- OH-covered amorphous SiO2 (4.1 nm⁻²), etch step (*O)2SiF2 + HF(g) + NH3(g) → (*O)SiF3 + *OH + NH3(g) (HF breaking the Si-O back bond, with NH3 as the proton's relay; once the site has reacted with 1 HF), initial bond lengths at one Si site: Si–F 1.57 and 1.57 Å, Si–O 1.61 and 1.61 Å, cell area 1.45 nm²: r2SCAN+rVV10 (remark: this method missed its lab check on barriers; one patch of a glass that a learned potential made; one site of one small amorphous model; the surface is metastable, as it has a lower form) intrinsic barrier from the adsorbed state 0.64 eV, TS energy relative to separated reactants -1.04 eV, Ea,rev (from an intermediate) 0.30 eV